Relaxed structures from a DFT study of interstitial Pd in MgZn3Se4 (P-43m)

They can include metastable forms and reference structures, such as a clean host or a free molecule. Learned potentials proposed many of the starting structures, and made any amorphous part.

A periodic cell (Mg6PdSe24Zn18, charge +2), relaxed in r2SCAN:
49
Lattice="-5.7376 -5.7376 5.7376 -5.7376 5.7376 5.7376 -5.7376 0 -11.4751" pbc="T T T"
Se -7.266 -1.521 -9.86
Se -7.31 1.482 -7.075
Zn -8.98 -2.821 -5.723
Mg -5.779 -0.02 -5.715
Mg -11.528 0.068 -5.65
Zn -8.715 2.946 -5.694
Se -7.217 -1.638 -4.258
Se -10.305 -4.276 -4.227
Se -10.025 1.506 -4.17
Zn -8.6 -0.006 -2.854
Zn -2.831 0.039 -2.915
Zn -11.689 -2.859 -2.797
Zn -11.504 2.872 -2.741
Se -9.987 -1.541 -1.575
Se -7.121 1.494 -1.579
Se -4.17 -1.422 -1.452
Se -10.024 4.226 -1.364
Se -13.03 1.461 -1.226
Zn -8.601 -2.848 -0.069
Mg -11.212 -0.035 -0.062
Mg -0.2 -0.065 0.017
Mg -5.7 0.031 -0.035
Zn -8.422 2.892 -0.037
Se -9.994 -4.253 1.397
Se -7.157 -1.505 1.375
Pd -12.958 1.434 1.443
Se -9.769 1.451 1.414
Se -7.139 4.332 1.436
Se -12.955 -1.252 1.469
Se -4.27 1.486 1.478
Zn -11.362 -2.801 2.843
Zn -5.773 -2.885 2.853
Zn -14.661 -0.018 2.903
Zn -8.45 -0.043 2.862
Zn -2.922 0.031 2.922
Zn -11.139 2.879 2.856
Zn -5.748 2.867 2.859
Se -12.901 1.471 4.087
Se -9.928 -1.435 4.23
Se -7.247 -4.23 4.269
Se -4.408 -1.397 4.271
Se -7.192 1.5 4.287
Se -4.375 4.282 4.33
Mg -11.397 0.006 5.678
Zn -8.619 -2.844 5.768
Zn -8.584 2.858 5.78
Se -10.007 1.481 7.235
Se -7.282 -1.4 7.276
Zn -8.726 -0.033 8.688

A periodic cell (Mg6PdSe24Zn18, charge +2, net moment 2 μB), relaxed in r2SCAN:
49
Lattice="-5.7376 -5.7376 5.7376 -5.7376 5.7376 5.7376 -5.7376 0 -11.4751" pbc="T T T"
Se -7.222 -1.481 -9.967
Se -7.232 1.479 -7.201
Zn -8.77 -2.737 -5.872
Zn -8.67 2.886 -5.78
Mg -5.762 0.03 -5.734
Se -9.998 -4.282 -4.28
Se -7.221 -1.509 -4.271
Se -10.025 1.48 -4.271
Zn -11.525 -2.869 -2.872
Zn -8.639 0.017 -2.881
Zn -2.845 0.029 -2.872
Zn -11.502 2.85 -2.869
Zn -5.611 -2.751 -2.738
Se -9.943 -1.557 -1.555
Se -7.201 -4.287 -1.494
Se -7.242 1.477 -1.495
Se -4.224 -1.391 -1.4
Se -12.993 1.451 -1.402
Se -10.092 4.214 -1.409
Mg -11.372 -0.143 -0.148
Zn -8.619 -2.875 0.02
Mg -5.775 0.041 0.017
Zn -8.617 2.864 -0.005
Se -7.243 -1.46 1.449
Pd -12.941 1.446 1.44
Se -10.022 -4.268 1.468
Se -12.957 -1.416 1.462
Se -10.102 1.45 1.462
Se -4.284 1.485 1.464
Se -7.252 4.258 1.463
Zn -5.785 -2.878 2.841
Zn -2.892 0.024 2.846
Zn -5.777 2.844 2.845
Zn -11.454 -2.87 2.897
Zn -8.643 -0.052 2.895
Zn -14.473 -0.132 2.983
Se -4.373 -1.389 4.207
Se -7.275 1.482 4.237
Se -7.204 -4.254 4.284
Se -10.018 -1.489 4.287
Se -4.329 4.248 4.253
Mg -5.81 0.049 5.738
Mg -5.776 5.694 5.722
Zn -8.61 -2.875 5.751
Mg -11.458 -0.044 5.765
Zn -8.607 2.858 5.765
Se -7.219 -1.458 7.219
Se -10.021 1.472 7.22
Zn -8.68 -0.056 8.605

A periodic cell (Mg6PdSe24Zn18, charge +4), relaxed in r2SCAN:
49
Lattice="-5.7376 -5.7376 5.7376 -5.7376 5.7376 5.7376 -5.7376 0 -11.4751" pbc="T T T"
Se -7.203 1.482 -7.189
Zn -8.821 -2.71 -5.917
Zn -8.672 2.884 -5.809
Mg -5.749 0.018 -5.718
Se -9.917 -4.296 -4.285
Se -7.192 -1.628 -4.273
Se -12.906 -1.462 -4.261
Se -9.985 1.483 -4.261
Se -12.928 4.244 -4.202
Zn -11.503 -2.873 -2.864
Zn -8.615 0.007 -2.877
Zn -2.82 0.044 -2.867
Zn -11.454 2.861 -2.859
Zn -5.525 -2.717 -2.677
Se -9.896 -1.577 -1.588
Se -7.215 1.489 -1.527
Se -4.167 -1.357 -1.364
Se -10.088 4.206 -1.379
Se -12.997 1.459 -1.338
Mg -11.292 -0.158 -0.202
Zn -8.614 -2.872 0.01
Mg -5.751 0.063 0.018
Zn -8.591 2.863 -0.031
Se -7.223 -1.467 1.419
Pd -12.901 1.427 1.428
Se -10.002 -4.265 1.463
Se -12.933 -1.307 1.458
Se -10.133 1.456 1.483
Se -4.257 1.5 1.475
Se -7.26 4.256 1.451
Zn -5.771 -2.874 2.836
Zn -2.867 0.026 2.845
Zn -5.766 2.851 2.829
Zn -11.386 -2.854 2.914
Zn -8.599 -0.101 2.908
Zn -14.491 -0.162 3.03
Se -4.383 -1.353 4.18
Se -12.891 1.447 4.179
Se -7.278 1.497 4.206
Se -4.32 4.235 4.245
Se -7.162 -4.248 4.292
Se -9.974 -1.497 4.302
Mg -5.797 0.081 5.73
Mg -5.76 5.66 5.713
Zn -8.576 -2.893 5.757
Mg -11.411 -0.071 5.782
Zn -8.572 2.857 5.774
Se -9.983 1.478 7.237
Zn -8.674 -0.117 8.586

A periodic cell (Mg6PdSe24Zn18, charge -2), relaxed in r2SCAN:
49
Lattice="-5.7376 -5.7376 5.7376 -5.7376 5.7376 5.7376 -5.7376 0 -11.4751" pbc="T T T"
Zn -8.579 -0.017 -8.576
Se -9.981 -1.494 -7.179
Se -7.281 1.502 -7.133
Mg -5.749 -0.011 -5.778
Zn -8.617 -3.09 -5.728
Mg -11.452 -0.007 -5.709
Zn -8.595 3.124 -5.743
Se -9.922 1.5 -4.351
Se -7.226 -1.493 -4.305
Se -10.249 -4.004 -4.069
Zn -11.31 3.036 -3.051
Zn -8.623 -0.015 -2.903
Zn -2.784 -0.049 -2.858
Zn -11.654 -2.655 -2.681
Zn -5.56 2.663 -2.711
Zn -14.417 0.072 -2.627
Se -12.733 1.699 -1.658
Se -9.926 4.395 -1.561
Se -7.202 -4.257 -1.505
Se -4.24 -1.504 -1.496
Se -10.021 -1.356 -1.367
Se -7.21 1.369 -1.414
Zn -8.679 2.865 -0.109
Zn -8.623 -2.878 -0.034
Mg -5.734 -0.105 0
Pd -14.347 -0.013 -0.008
Mg -11.681 0.04 0.039
Mg -17.007 0.051 -0.012
Se -1.446 -1.373 1.374
Se -4.254 1.37 1.413
Se -10.031 1.464 1.433
Se -7.251 4.219 1.364
Se -9.922 -4.372 1.455
Se -7.231 -1.506 1.491
Se -12.673 -1.688 1.674
Zn -14.279 0.067 2.579
Zn -5.898 2.674 2.703
Zn -11.481 2.869 2.832
Zn -5.732 -2.868 2.902
Zn -8.683 -0.046 2.851
Se -4.525 4.081 4.063
Se -7.176 -4.279 4.302
Se -7.277 1.374 4.274
Se -9.955 -1.515 4.366
Mg -11.478 0.014 5.729
Zn -8.53 -2.874 5.833
Zn -8.585 2.862 5.761
Se -10.02 1.487 7.224
Se -7.295 -1.326 7.275

A periodic cell (Mg6PdSe24Zn18, charge -1, net moment 1 μB), relaxed in r2SCAN:
49
Lattice="-5.7376 -5.7376 5.7376 -5.7376 5.7376 5.7376 -5.7376 0 -11.4751" pbc="T T T"
Zn -8.598 -0.011 -8.587
Se -9.997 -1.487 -7.192
Se -7.261 1.488 -7.158
Mg -5.745 -0.007 -5.764
Zn -8.613 -2.989 -5.736
Mg -11.461 -0.004 -5.722
Zn -8.602 3.029 -5.742
Se -7.215 -1.487 -4.292
Se -9.951 1.49 -4.323
Se -10.168 -4.098 -4.14
Zn -11.352 2.993 -3.005
Zn -8.61 -0.012 -2.896
Zn -2.819 -0.042 -2.865
Zn -11.608 -2.724 -2.728
Zn -14.387 0.049 -2.725
Zn -5.595 2.721 -2.747
Se -12.799 1.622 -1.595
Se -7.199 -4.257 -1.496
Se -4.253 -1.493 -1.486
Se -9.95 4.349 -1.53
Se -10.008 -1.402 -1.411
Se -7.208 1.405 -1.437
Zn -8.649 2.865 -0.068
Zn -8.611 -2.878 -0.021
Mg -5.736 -0.067 -0.001
Mg -17.112 0.034 -0.015
Pd -14.348 -0.01 0.013
Mg -11.579 0.027 0.022
Se -1.464 -1.411 1.41
Se -4.259 1.409 1.431
Se -10.012 1.467 1.447
Se -7.235 4.243 1.395
Se -9.949 -4.338 1.457
Se -7.221 -1.494 1.481
Se -12.755 -1.612 1.608
Zn -14.295 0.044 2.697
Zn -5.862 2.73 2.742
Zn -11.473 2.866 2.843
Zn -5.74 -2.874 2.888
Zn -8.65 -0.035 2.855
Se -4.443 4.148 4.123
Se -7.2 -4.273 4.284
Se -9.97 -1.489 4.335
Se -7.253 1.407 4.271
Mg -11.476 0.016 5.732
Zn -8.599 2.861 5.748
Zn -8.56 -2.87 5.795
Se -10.015 1.483 7.221
Se -7.262 -1.38 7.252

A periodic cell (Mg6PdSe24Zn18, charge +1, net moment 1 μB), relaxed in r2SCAN:
49
Lattice="-5.7376 -5.7376 5.7376 -5.7376 5.7376 5.7376 -5.7376 0 -11.4751" pbc="T T T"
Se -7.253 -1.491 -9.92
Se -7.276 1.491 -7.135
Zn -8.841 -2.806 -5.739
Mg -11.515 0.046 -5.674
Mg -5.761 0.016 -5.731
Zn -8.674 2.915 -5.695
Se -7.209 -1.507 -4.268
Se -10.213 -4.267 -4.239
Se -10.028 1.495 -4.201
Zn -8.6 0.003 -2.865
Zn -2.841 0.036 -2.899
Zn -11.617 -2.841 -2.829
Zn -11.517 2.865 -2.789
Se -7.182 -4.269 -1.529
Se -9.976 -1.525 -1.537
Se -4.203 -1.427 -1.451
Se -7.161 1.482 -1.526
Se -10.032 4.234 -1.397
Se -12.993 1.46 -1.342
Mg -11.304 -0.052 -0.055
Zn -8.595 -2.866 -0.026
Mg -5.724 0.023 -0.015
Mg -0.126 -0.04 0.007
Zn -8.498 2.872 -0.015
Se -10.001 -4.253 1.436
Se -7.18 -1.483 1.422
Se -9.865 1.455 1.445
Se -12.945 -1.377 1.47
Pd -12.956 1.452 1.45
Se -4.279 1.486 1.475
Se -7.172 4.303 1.458
Zn -5.764 -2.874 2.861
Zn -11.426 -2.83 2.851
Zn -14.541 -0.031 2.916
Zn -8.516 -0.028 2.874
Zn -2.905 0.032 2.898
Zn -11.276 2.907 2.881
Zn -5.748 2.868 2.873
Se -9.971 -1.448 4.247
Se -7.233 -4.237 4.273
Se -4.362 -1.41 4.267
Se -7.204 1.49 4.288
Se -4.333 4.276 4.311
Mg -11.431 0.003 5.715
Zn -8.626 -2.85 5.754
Zn -8.6 2.86 5.772
Se -7.27 -1.419 7.245
Se -10.013 1.479 7.231
Zn -8.681 -0.009 8.669

A periodic cell (Mg6PdSe24Zn18, charge +3, net moment 1 μB), relaxed in r2SCAN:
49
Lattice="-5.7376 -5.7376 5.7376 -5.7376 5.7376 5.7376 -5.7376 0 -11.4751" pbc="T T T"
Se -7.237 1.469 -7.155
Zn -8.883 -2.778 -5.838
Zn -8.674 2.898 -5.775
Mg -5.754 -0.004 -5.726
Se -10.09 -4.294 -4.265
Se -7.199 -1.629 -4.274
Se -12.954 -1.432 -4.238
Se -9.993 1.491 -4.231
Se -12.955 4.223 -4.166
Zn -11.582 -2.874 -2.853
Zn -8.606 0.002 -2.871
Zn -2.819 0.039 -2.89
Zn -11.469 2.851 -2.809
Se -9.925 -1.579 -1.594
Se -7.166 1.484 -1.554
Se -4.156 -1.389 -1.399
Se -10.05 4.205 -1.379
Se -12.997 1.445 -1.284
Mg -11.244 -0.125 -0.144
Zn -8.606 -2.876 -0.021
Mg -5.723 0.044 -0.007
Zn -8.509 2.869 -0.039
Se -10.001 -4.266 1.436
Se -7.197 -1.485 1.397
Pd -12.906 1.426 1.429
Se -9.97 1.458 1.444
Se -7.201 4.287 1.438
Se -12.939 -1.296 1.454
Se -4.257 1.487 1.47
Zn -5.769 -2.882 2.837
Zn -5.748 2.855 2.835
Zn -11.373 -2.824 2.882
Zn -8.551 -0.07 2.877
Zn -2.896 0.02 2.875
Zn -14.562 -0.103 2.959
Zn -11.206 2.972 2.972
Se -12.891 1.452 4.124
Se -4.387 -1.386 4.22
Se -7.23 1.488 4.229
Se -7.192 -4.247 4.278
Se -9.947 -1.474 4.27
Se -4.336 4.249 4.281
Mg -11.401 -0.04 5.728
Mg -5.833 5.659 5.728
Zn -8.586 -2.877 5.76
Mg -5.786 0.07 5.762
Zn -8.561 2.843 5.771
Se -9.99 1.476 7.227
Zn -8.7 -0.081 8.625

A periodic cell (Mg6PdSe24Zn18, charge +1, net moment 1 μB), relaxed in r2SCAN with forces of up to 0.16 eV/Å left:
49
Lattice="-5.7376 -5.7376 5.7376 -5.7376 5.7376 5.7376 -5.7376 0 -11.4751" pbc="T T T"
Se -7.284 1.416 -7.219
Mg -5.801 -0.024 -5.758
Zn -8.664 2.825 -5.753
Zn -8.647 -2.905 -5.749
Se -10.04 -4.324 -4.305
Se -7.258 -1.497 -4.282
Se -10.071 1.442 -4.28
Se -4.292 1.427 -4.304
Zn -11.636 -3.033 -3.002
Zn -8.661 -0.029 -2.956
Zn -5.792 -2.85 -2.858
Zn -2.872 -0.025 -2.898
Zn -11.525 2.839 -2.872
Se -7.238 -4.303 -1.509
Se -10.213 -1.57 -1.534
Se -4.272 -1.485 -1.5
Se -12.996 1.447 -1.485
Se -7.216 1.555 -1.518
Se -10.071 4.249 -1.475
Pd -8.397 -0.32 -0.331
Zn -8.605 -2.962 -0.021
Mg -11.574 -0.018 0.004
Mg -5.687 -0.01 -0.032
Zn -8.661 2.897 0.004
Se -4.281 1.462 1.444
Se -13.007 -1.521 1.475
Se -7.2 -1.518 1.541
Se -10.07 1.457 1.466
Se -7.226 4.25 1.454
Zn -11.379 -2.803 2.759
Zn -2.918 -0.046 2.832
Zn -5.75 2.854 2.842
Zn -5.618 -3 2.938
Zn -14.406 -0.046 2.866
Zn -8.632 0.017 2.888
Se -7.236 -4.282 4.238
Se -7.214 1.47 4.249
Se -10.028 -1.466 4.258
Se -4.289 -1.484 4.269
Se -4.295 4.236 4.252
Zn -8.635 -2.883 5.702
Mg -11.519 -0.016 5.722
Mg -5.785 -0.027 5.715
Zn -8.612 2.857 5.714
Mg -5.78 5.692 5.702
Se -7.255 -1.493 7.172
Se -10.002 1.427 7.164
Se -7.238 4.244 7.193
Zn -8.634 -0.043 8.602

A periodic cell (Mg6PdSe24Zn18), relaxed in r2SCAN:
49
Lattice="-5.7376 -5.7376 5.7376 -5.7376 5.7376 5.7376 -5.7376 0 -11.4751" pbc="T T T"
Se -7.255 -1.385 -9.948
Zn -8.65 0.066 -8.496
Se -9.985 -1.501 -7.183
Se -7.173 1.483 -7.174
Zn -8.566 -2.898 -5.734
Mg -11.42 0.01 -5.729
Mg -5.705 -0.022 -5.744
Zn -8.62 2.859 -5.712
Pd -11.275 2.887 -5.633
Se -9.961 -4.29 -4.263
Se -12.88 -1.497 -4.292
Se -7.127 -1.532 -4.268
Se -9.859 1.303 -4.153
Zn -14.189 0.087 -2.971
Zn -11.434 -2.9 -2.873
Zn -2.834 -0.022 -2.863
Zn -5.712 2.838 -2.88
Zn -11.396 2.866 -2.929
Zn -8.437 -0.161 -2.739
Se -15.635 -1.369 -1.571
Se -4.23 -1.483 -1.468
Se -12.866 1.496 -1.485
Se -9.965 4.253 -1.474
Se -9.968 -1.531 -1.432
Se -7.142 1.447 -1.431
Zn -8.56 -2.928 0.02
Mg -17.165 -0.02 0.001
Mg -11.455 -0.026 -0.015
Mg -5.673 -0.022 0.034
Zn -8.577 2.856 0.002
Se -9.976 -4.303 1.476
Se -12.915 -1.49 1.471
Se -7.156 -1.515 1.464
Se -9.972 1.433 1.451
Se -4.241 1.481 1.491
Se -7.178 4.254 1.477
Zn -8.621 -0.095 2.816
Zn -5.691 -2.908 2.876
Zn -14.301 -0.027 2.874
Zn -11.406 2.819 2.882
Zn -5.7 2.881 2.903
Se -7.221 1.405 4.219
Se -7.165 -4.294 4.27
Se -9.984 -1.513 4.272
Se -12.894 1.436 4.274
Zn -8.561 -2.901 5.736
Mg -11.429 -0.028 5.749
Zn -8.536 2.888 5.729
Se -9.954 1.478 7.176

A periodic cell (Mg6PdSe24Zn18), relaxed in r2SCAN with forces of up to 0.16 eV/Å left:
49
Lattice="-5.7376 -5.7376 5.7376 -5.7376 5.7376 5.7376 -5.7376 0 -11.4751" pbc="T T T"
Se -7.178 -1.439 -9.999
Se -7.207 1.475 -7.211
Zn -8.622 -2.84 -5.731
Mg -5.726 0.024 -5.74
Zn -8.588 2.861 -5.72
Se -9.998 -4.248 -4.263
Se -7.204 -1.444 -4.286
Se -10.005 1.479 -4.26
Se -12.935 -1.421 -4.227
Zn -11.474 -2.869 -2.867
Zn -5.741 -2.853 -2.897
Zn -8.607 -0.007 -2.878
Zn -2.852 0.048 -2.892
Zn -11.486 2.866 -2.871
Se -7.208 -4.232 -1.492
Se -15.727 -1.462 -1.45
Se -10.009 -1.456 -1.472
Se -4.281 -1.423 -1.521
Se -7.205 1.466 -1.488
Se -10.02 4.301 -1.504
Se -12.949 1.503 -1.444
Zn -8.677 2.835 -0.09
Zn -8.589 -2.843 -0.008
Mg -11.486 0.006 -0.009
Mg -5.726 0.02 0
Se -7.236 4.204 1.394
Se -9.994 -4.236 1.453
Se -12.935 -1.463 1.472
Se -7.205 -1.442 1.469
Se -10.018 1.477 1.451
Se -4.283 1.487 1.492
Zn -8.6 0.031 2.849
Zn -11.47 -2.869 2.865
Zn -5.776 -2.826 2.911
Zn -14.324 0.02 2.853
Zn -2.872 0.001 2.866
Zn -5.745 2.89 2.861
Se -10.035 -1.411 4.242
Se -4.281 -1.447 4.276
Se -7.198 1.494 4.253
Se -7.353 -4.183 4.466
Zn -8.524 3.014 5.626
Mg -5.737 -5.693 5.736
Mg -5.748 0.029 5.744
Mg -11.472 0.065 5.722
Zn -8.733 -2.689 5.851
Se -9.855 1.546 7.099
Pd -11.715 0.421 8.401
Zn -8.614 0.063 8.609

A periodic cell (Mg6PdSe24Zn18, charge +1, net moment 1 μB), relaxed in r2SCAN:
49
Lattice="-5.7376 -5.7376 5.7376 -5.7376 5.7376 5.7376 -5.7376 0 -11.4751" pbc="T T T"
Se -7.195 -1.458 -10.006
Zn -8.588 -0.009 -8.614
Se -9.988 -1.464 -7.221
Se -7.201 1.486 -7.24
Zn -8.571 -2.844 -5.755
Mg -5.74 -0.016 -5.784
Zn -8.604 2.874 -5.772
Mg -11.381 0.02 -5.74
Se -9.965 -4.278 -4.317
Se -7.192 -1.457 -4.281
Se -9.975 1.493 -4.277
Se -12.9 -1.457 -4.186
Zn -5.864 2.725 -3.047
Zn -5.749 -2.869 -2.873
Zn -8.606 -0.016 -2.898
Zn -2.889 -0.013 -2.871
Zn -11.454 2.878 -2.888
Zn -11.326 -2.968 -2.812
Zn -14.345 0.055 -2.833
Se -7.215 -4.262 -1.487
Se -9.987 -1.456 -1.473
Se -4.284 -1.465 -1.479
Se -15.736 -1.442 -1.471
Se -12.917 1.501 -1.479
Se -7.227 1.452 -1.489
Se -9.991 4.269 -1.493
Zn -8.605 -2.876 -0.022
Mg -11.473 0.009 -0.025
Mg -5.752 0 -0.026
Zn -8.613 2.864 -0.031
Se -9.995 -4.304 1.419
Se -12.959 -1.456 1.419
Se -7.215 -1.47 1.448
Se -10.022 1.487 1.448
Se -4.264 1.453 1.451
Se -7.232 4.251 1.472
Zn -8.589 0.041 2.759
Zn -5.627 2.962 2.771
Zn -5.763 -2.831 2.887
Zn -14.333 -0.008 2.859
Se -7.209 -4.277 4.244
Se -10.219 -1.536 4.177
Se -7.169 1.572 4.266
Pd -8.387 -0.396 5.325
Mg -5.749 -5.73 5.732
Zn -8.571 -2.954 5.745
Mg -11.528 0.019 5.749
Zn -8.631 2.924 5.758
Se -10.034 1.492 7.215

A periodic cell (Mg6PdSe24Zn18), relaxed in r2SCAN with forces of up to 0.14 eV/Å left:
49
Lattice="-5.7376 -5.7376 5.7376 -5.7376 5.7376 5.7376 -5.7376 0 -11.4751" pbc="T T T"
Se -7.221 1.46 -7.226
Zn -8.641 2.825 -5.765
Zn -8.623 -2.855 -5.743
Mg -5.756 0.008 -5.739
Se -10.06 -4.261 -4.314
Se -7.227 -1.457 -4.269
Se -10.047 1.458 -4.285
Zn -2.813 0.097 -2.978
Zn -11.486 -2.869 -2.866
Zn -8.64 0.005 -2.878
Zn -11.526 2.841 -2.888
Zn -5.757 2.866 -2.879
Zn -5.789 -2.84 -2.809
Zn -14.325 -0.072 -2.828
Se -10.028 -1.456 -1.469
Se -4.203 -1.364 -1.515
Se -12.972 1.461 -1.463
Se -7.231 1.474 -1.487
Se -10.07 4.237 -1.476
Pd -5.913 -2.833 -0.133
Zn -8.574 -2.852 -0.048
Mg -11.487 0.015 0.01
Mg -5.77 0.008 -0.017
Mg -0.056 0.009 -0.041
Zn -8.623 2.868 -0.016
Se -10.018 -4.225 1.421
Se -12.964 -1.506 1.416
Se -7.211 4.276 1.434
Se -1.489 -1.461 1.458
Se -7.286 -1.357 1.539
Se -10.06 1.525 1.478
Se -4.29 1.472 1.455
Zn -14.494 -0.13 2.725
Zn -5.741 -2.828 2.808
Zn -5.765 2.863 2.844
Zn -2.887 0.003 2.85
Zn -8.73 0.105 2.941
Se -13.074 1.34 4.145
Se -7.207 -4.221 4.23
Se -10.054 -1.463 4.278
Se -4.281 -1.458 4.253
Se -7.235 1.503 4.28
Se -4.309 4.249 4.273
Zn -8.636 -2.871 5.723
Mg -11.519 0.043 5.705
Mg -5.77 -0.002 5.711
Zn -8.652 2.897 5.736
Se -7.214 -1.484 7.188
Se -9.981 1.429 7.232

A periodic cell (Mg6PdSe24Zn18), relaxed in r2SCAN:
49
Lattice="-5.7376 -5.7376 5.7376 -5.7376 5.7376 5.7376 -5.7376 0 -11.4751" pbc="T T T"
Mg -5.733 -0.012 -11.432
Se -7.216 -1.468 -9.972
Zn -8.61 -0.003 -8.58
Se -9.991 -1.461 -7.155
Se -7.219 1.457 -7.165
Se -10 4.276 -7.172
Zn -8.598 -2.87 -5.689
Mg -11.474 0.015 -5.706
Mg -5.745 -0.001 -5.69
Zn -8.609 2.87 -5.704
Se -10.004 -4.274 -4.234
Se -12.939 -1.466 -4.246
Se -7.255 -1.425 -4.217
Se -10.027 1.497 -4.229
Zn -11.519 -2.912 -2.866
Zn -14.321 -0.01 -2.827
Zn -8.639 0.043 -2.803
Zn -2.862 0.001 -2.838
Zn -11.487 2.89 -2.824
Zn -5.889 -2.706 -2.668
Se -7.12 1.535 -1.539
Se -7.246 -4.276 -1.401
Se -10.053 -1.494 -1.45
Se -4.264 -1.415 -1.39
Se -12.947 1.484 -1.433
Se -10.009 4.274 -1.424
Zn -8.615 -2.857 0.049
Mg -11.458 0.061 0.06
Mg -5.75 0.055 0.058
Zn -8.649 2.865 0.071
Pd -8.594 0.296 0.22
Se -10.001 -4.267 1.499
Se -7.127 -1.546 1.535
Se -12.949 -1.443 1.476
Se -4.261 1.497 1.519
Se -7.211 4.274 1.497
Se -10.197 1.598 1.668
Zn -11.393 -2.762 2.822
Zn -14.345 -0.01 2.902
Zn -8.59 0.043 2.861
Zn -5.742 2.888 2.903
Zn -5.659 -2.934 2.967
Se -7.199 -4.282 4.314
Se -9.962 -1.439 4.292
Se -7.198 1.484 4.296
Zn -8.601 -2.871 5.763
Mg -11.469 -0.003 5.763
Zn -8.608 2.865 5.765
Se -9.981 1.447 7.237

A periodic cell (Mg12PdSe48Zn36, charge +2, net moment 2 μB), relaxed in r2SCAN:
97
Lattice="5.7376 11.4751 5.7376 5.7376 5.7376 -11.4751 -5.7376 11.4751 -5.7376" pbc="T T T"
Zn 2.74 17.075 -14.223
Se 1.402 15.664 -12.877
Mg 5.714 11.506 -11.49
Zn 2.844 20.113 -11.463
Zn 2.885 14.309 -11.443
Mg -0.021 17.2 -11.432
Mg 5.738 22.981 -11.443
Se 4.301 9.981 -10.044
Se 1.468 12.916 -9.996
Se -1.475 15.703 -9.983
Se 4.274 15.739 -10.013
Se 1.483 18.674 -10.019
Se 7.202 18.668 -10.008
Se 4.282 21.466 -10.017
Zn 2.915 11.459 -8.651
Zn 5.734 8.638 -8.578
Zn 8.569 11.483 -8.58
Zn 5.74 14.336 -8.607
Zn 0.043 14.352 -8.599
Zn 2.898 17.224 -8.614
Zn 0.01 20.073 -8.608
Zn 5.739 20.067 -8.602
Zn 2.864 22.929 -8.616
Zn 5.7 25.783 -8.629
Se 1.566 9.901 -7.309
Se 4.307 7.164 -7.228
Se 7.199 10.01 -7.199
Se 4.263 12.93 -7.215
Se 1.486 15.748 -7.221
Se 7.211 15.725 -7.221
Se 4.278 18.674 -7.202
Se 1.47 21.468 -7.213
Se 7.213 21.473 -7.211
Se 4.265 24.39 -7.216
Se -1.457 12.925 -7.136
Mg 0.154 11.324 -5.89
Zn -2.997 14.467 -5.874
Zn 2.919 8.558 -5.753
Zn 8.605 14.332 -5.752
Zn 2.876 14.356 -5.777
Mg 0.025 17.204 -5.761
Mg 5.734 17.176 -5.752
Zn 8.599 20.061 -5.75
Zn 2.875 25.8 -5.756
Mg 5.729 11.484 -5.721
Zn 2.865 20.071 -5.749
Mg 5.736 22.933 -5.748
Se 1.469 7.219 -4.29
Se 4.264 9.99 -4.274
Se -1.452 10.077 -4.278
Se -4.234 12.942 -4.267
Pd -1.444 12.916 -4.296
Se 1.403 12.927 -4.282
Se 7.219 12.936 -4.276
Se -1.473 15.701 -4.266
Se 4.253 15.716 -4.269
Se 10.012 15.736 -4.282
Se 7.213 18.64 -4.299
Se 1.466 18.667 -4.275
Se 4.269 21.473 -4.27
Zn 2.884 5.759 -2.906
Zn 5.75 14.327 -2.88
Zn 2.91 17.248 -2.887
Zn 8.604 17.191 -2.881
Zn 5.739 20.034 -2.93
Zn -0.011 20.061 -2.887
Zn 2.847 22.905 -2.881
Zn 0.045 8.609 -2.849
Zn 2.878 11.431 -2.85
Zn 0.142 14.463 -2.743
Se 1.395 4.321 -1.556
Se -1.476 7.23 -1.5
Se 4.276 7.186 -1.474
Se 1.49 9.987 -1.456
Se -1.472 12.941 -1.504
Se 4.261 12.933 -1.486
Se 7.211 15.728 -1.473
Se -1.465 18.658 -1.481
Se 4.293 18.698 -1.462
Se 1.459 21.465 -1.483
Se 1.55 15.808 -1.399
Zn 2.894 8.581 0.011
Mg 0.026 11.446 0.003
Mg 5.744 11.466 -0.011
Zn 2.903 14.308 0.036
Mg 5.747 17.198 -0.01
Zn 2.854 20.082 -0.037
Mg -0.008 22.922 -0.027
Se 1.47 7.187 1.461
Se 4.278 9.996 1.458
Se 7.226 12.93 1.47
Se 4.274 15.744 1.463
Se 1.499 18.707 1.475
Zn 5.698 14.296 2.825
Zn 2.872 11.454 2.858
Zn 2.866 17.196 2.867
Se 4.267 12.926 4.265
